{"compound": "monoclinic O2Zr", "system": "Ga-vacancy pair (Ga_Zr–V_O), charge -2, spin 1/2, on the O site with 3 Zr at a mean 2.09 Å, about C1 symmetry, nucleus: Zr with 7 O at 2.04 to 2.27 Å, 3.46 Å from the atom with the most spin", "method": "HSE06", "remark": "hardly checked against measurements for such a metal; much of the isotropic part may be the PAW potential's error; the isotropic part is numerically unsure by about 3 MHz; the orbital term is left out, and may be large; the isotropic part lacks core polarization", "A(⁹¹Zr) principal value (smallest in magnitude) [MHz]": -9.01, "⁹¹Zr principal hyperfine coupling constant of intermediate magnitude [MHz]": -10.9, "largest-magnitude principal value of the ⁹¹Zr hyperfine tensor [MHz]": -11.5}